Calculated properties

Crystal  Symmetry  Theory  Remark  Result
InB<sub>3</sub>N<sub>4</sub>  P-4m2  HSE  -  E<sub>form</sub> -0.47 eV per atom
KAg2SbCl6  R-3  r²SCAN  -  static k value 15.5
Zn2Sn3O8  C2/m  LDA  -  calculated band-gap energy 1.37 eV
BeMn<sub>3</sub>Te<sub>4</sub>  P3m1  AM05  not the ground state  net spin moment 1.86 μB per atom